First-principles data

orthorhombic ZrTiN (Cmmm, orthorhombic) by PW91 -> average DOS within approximately ±0.4 eV of the Fermi level 0.568 states/eV per atom
monoclinic TaWMo2P4 (Cm, monoclinic) by DFT-LDA -> average DOS within approximately ±0.4 eV of the Fermi level 0.459 states/eV per atom